DD-PBE0 on HSE06 geometries gives Cr on Si's site in diamond cubic Si (space group Fd-3m) (charge -1, spin 3/2, about C3v symmetry, nucleus: Si with 4 Si at 2.33 to 2.36 Å, 4.01 Å from the atom with the most spin, mean of 3 alike) a N↑ − N↓ in the atom's Voronoi cell of 0.021 electrons.

DD-PBE0 on HSE06 geometries gives a N–F defect pair (N(C)–F(C)) in 4H-SiC (space group P6_3mc, No. 186) (4H polytype, charge +1, spin 1/2, on the hexagonal site of C and the quasi-cubic site of C, about C1 symmetry, nucleus: Si with 3 C at 1.87 to 1.99 Å, 3.11 Å from the atom with the most spin) (remark: this charge is never the stable one) a N↑ − N↓ in the atom's Voronoi cell of 0.064 electrons.

PBEsol on HSE06 geometries predicts that Fe on Si's site in β-Si3N4 (space group P63/m) (charge +1, spin 5/2, about Cs symmetry, nucleus: Si with 4 N at 1.71 to 1.76 Å, 3.23 Å from the atom with the most spin) (remark: a state with opposed spins is lower; not HSE06's ground state; not a gapped ground state in this method) has a N↑ − N↓ in the atom's Voronoi cell of 0.012 electrons.

r²SCAN on HSE06 geometries gives a vacancy–In defect pair (V(O)–In(Hf)) in monoclinic HfO2 (charge -2, spin 1/2, on the O site with 3 Hf at a mean 2.08 Å, about C1 symmetry, nucleus: Hf with 7 O at 2.05 to 2.23 Å, 3.42 Å from the atom with the most spin) a N↑ − N↓ in the atom's Voronoi cell of 0.015 electrons.

r²SCAN on HSE06 geometries gives a Cu-for-Si substitution in α-quartz SiO2 (space group P3_221, No. 154) (charge -2, spin 1/2, about C2 symmetry, nucleus: Si with 4 O at 1.55 to 1.65 Å, 3.12 Å from the atom with the most spin, mean of 2 alike) a N↑ − N↓ in the atom's Voronoi cell of 0.003 electrons.

HSE predicts that a H–B defect pair (H(i)–B(Ge)) in zincblende Si0.5Ge0.5 (an ordered alloy, charge -1, spin 1/2, about C3v symmetry, nucleus: Si with 4 Ge at 2.39 to 2.41 Å, 3.71 Å from the atom with the most spin, mean of 3 alike) (remark: this charge is never the stable one; probably depends on the cell's size) has a N↑ − N↓ in the atom's Voronoi cell of 0.025 electrons, a s-orbital spin population in the atom's PAW sphere of 0.004 electrons, a p contribution to the site's PAW-sphere spin magnetisation of 0.001 electrons and a d-orbital spin population in the atom's PAW sphere of 0.002 electrons.